DFT results

We ran LC-ωPBE on a near-interface Ge DB (three O back bonds) in nitrided GeO2 on Ge(001) (5.1 Å into the amorphous GeO2 from interface 1, total charge 0, reaction: Ge• + HF → Ge-F + H) (remark: one path at one site in one model; the released atom ends up bonded, not free; an end point may not be fully relaxed; the path dips below its end; not checked against measurements) and found that its energy of the final state relative to the neutral dangling bond alone and HF in the gas is -0.36 eV.